Simulation summary

LAK on r²SCAN geometries gives an O atom (bonded to 2 In, 1 Ga and 1 Zn; 2.88 Å from the defect) at interstitial H (charge +1; as a hydroxyl; nearest metals In at 2.5 Å, Ga at 2.7 Å, In at 2.7 Å, In at 2.8 Å and In at 3.1 Å) in a-In–Ga–Zn–O with cation ratio In:Ga:Zn = 2:1:1 (remark: such values missed their lab check; a learned potential made the glass) a ¹⁷O C_Q of -0.82 MHz.